Computed values

r²SCAN run on O vacancy in a-InGaZnO4 (quench rate 3 K/ps), 168-atom sample no. 3 (remark: a learned potential made the glass; not checked against measurements; the RPA puts such levels lower in energy) finished: defect level +2/0 below EC (positive = below the CBM), with each charge state at its minimum-energy site = -0.29 eV